trigonal C2 Ge2 Nb3 Ti1 [P3m1], neutral Ti-on-Nb antisite defect (Ti_{Nb}) (site 2 of 3), 32-atom supercell / r2SCAN meta-GGA / average outward displacement of the defect's nearest neighbors: -0.036 angstrom / maximum host-atom displacement: 0.037 angstrom
La4Sb3Bi [I4/mmm] / MACE-MPA-0 (machine-learned potential) / C44: 21.82 GPa / Hill-averaged Poisson ratio: 0.240 / speed of sound (longitudinal, polycrystalline): 3.718 km/s / polycrystalline transverse sound velocity: 2.174 km/s / Debye temperature derived from elastic moduli: 217.8 K